Computed values

PBEsol at r2SCAN's lattice gives the P–N complex (PSi–NO) in zircon (ZrSiO<sub>4</sub>) (charge 0, Cs symmetry, local vibrational mode: the highest of 2, mainly a stretch of P-N) (remark: its lab check passed, but had no case like this) a harmonic wavenumber of 1159 cm-1.
RPBE//rev-vdW-DF2 gives the reaction SiFN(CH3)2* → N(CH3)2* + SiF* on Mo/Si-terminated tetragonal MoSi2(110) (remark: not checked against measurements) a ΔE<sub>rxn</sub> (species adsorbed separately) of 0.33 eV.
r2SCAN on HSE06 geometries predicts that the Ta–Sn complex (TaHf–SnHf) in monoclinic HfO<sub>2</sub> (space group #14) (charge 0, spin 1/2, about C1 symmetry, nucleus: O with 2 Hf at 2.03 to 2.10 Å and 1 Sn at 2.05 Å, 2.05 Å from the atom with the most spin) (remark: this charge is never the stable one) has a ¹⁷O quadrupolar coupling constant C<sub>Q</sub> of -2.31 MHz and an integrated spin magnetization in the atom's Voronoi volume of 0.054 electrons.
rev-vdW-DF2 on r2SCAN+rVV10 geometries predicts that the reaction B-C + HBr → B-Br + H-C of one molecule with one B-C bond in a-SiBCN (8 at.% H, Si<sub>28</sub>B<sub>24</sub>N<sub>54</sub>C<sub>8</sub>H<sub>10</sub> supercell) (via the lowest-energy TS located among the bonds studied) (remark: barely checked against measurements; the glass is a bond-switching model; this glass's gap and easiest reactions may be those of defects; probably about 0.2 eV too low, to judge by coupled cluster on molecules; the molecule may have easier ways to react) has an activation energy E<sub>a</sub> from the lowest-energy pre-reaction state at the bond of 2.15 eV.
HSE06 gives Li on Al's site next to Y on Al's site in wurtzite AlN (space group P63mc) (charge -1, spin 1/2, about Cs symmetry, nucleus: Al with 4 N at 1.84 to 1.91 Å, 4.67 Å from the atom with the most spin, mean of 2 alike) (remark: the isotropic part lacks core polarization) a smallest-magnitude principal value of the ²⁷Al hyperfine tensor of 0.61 MHz, a ²⁷Al principal hyperfine constant A<sub>ii</sub> (middle in magnitude) of 0.77 MHz and a largest-magnitude principal value of the ²⁷Al hyperfine tensor of 3.60 MHz.
PBEsol predicts that wurtzite AlN with 16.7% Zn and 16.7% Ti on the cation sublattice ((0001) film, in-plane biaxial strain 0%, a single quasi-random Al<sub>32</sub>Zn<sub>8</sub>Ti<sub>8</sub>N<sub>48</sub> configuration, best (lowest) unconstrained path found for reversing P in 48 f.u.) (remark: not checked against measurements) has a ferroelectric switching barrier of 87.0 meV per formula unit.
r2SCAN gives an In atom (bonded to 4 O; to 5 O without the defect; 2.65 Å from the defect) at an O vacancy (charge 0; the missing O was bonded to 3 In; nearest metals In at 2.0 Å, In at 2.3 Å, In at 2.6 Å, Zn at 3.2 Å and Zn at 3.3 Å) in amorphous indium zinc oxide with an atomic In:Zn ratio of 1:1 (remark: not checked against measurements; a learned potential made the glass; it may ionize in a larger cell; with the core hole its sign may differ) an initial-state chemical shift of the In 1s binding energy from its mean in the defect-free film of 0.34 eV and an initial-state indium 1s core-electron binding energy minus that of the same atom without the defect of 0.56 eV.
DD-r2SCAN gives a Se-for-O substitution (SeO) in β-Ga<sub>2</sub>O<sub>3</sub> (O site, CN = 3 (Ga), d<sub>avg</sub> = 1.91 Å, M = 0 μB (q = +4), 1 μB (q = +3), metastable at q = +4) (remark: it has rearranged away from the named sites; a lower electronic state was found; one charge is never the lowest (negative U); an unsure charge correction; such values missed their lab check) a reorganization energy in charge state +4, from the optimized geometry of charge state +3 of 2.60 eV, a Huang–Rhys S of the final charge state +4 after a vertical transition at the geometry of charge state +3 of 51, a ħΩ (charge +4, +4/+3 configuration coordinate) of 49 meV, a reorganization energy in charge state +3, from the optimized geometry of charge state +4 of 2.21 eV, a Huang–Rhys S of the final charge state +3 after a vertical transition at the geometry of charge state +4 of 82 and a ħΩ (charge +3, +4/+3 configuration coordinate) of 24 meV.